At the transition-state theory on optB88-vdW//r²SCAN+rVV10 level, the reaction SiH3Me → SiCH5* + H* (SiH3Me = methylsilane) on dried amorphous SiO2, with strained, exposed Si and 1.4 free OH per nm² (1.45 nm² cell, gas at 10 Pa) (remark: r2SCAN+rVV10 missed its lab check on sticking probabilities; one patch of a glass that a learned potential made; the product can fall back, so it assumes a further step that takes 1 s; the slab has a lower form; with estimated vibrations) shows a log10 of the net rate per site in s⁻¹, ignoring competing reactions (150 °C) of 0.3, a log10 of the net rate per site in s⁻¹, ignoring competing reactions (250 °C) of 0.3, a log10 of the net rate per site in s⁻¹, ignoring competing reactions (350 °C) of -0.9 and a log10 of the net rate per site in s⁻¹, ignoring competing reactions (450 °C) of -2.5.